{"compound": "Na-Sn-Bi compound Na2SnBi5", "space_group": "I4/mmm, #139", "method": "r²SCAN", "remark": "doubtful: the cell and its end members may not have kept one structure", "mixing energy relative to NaSn3 and NaBi3 in the Pm-3m structure [meV per atom]": 2.237}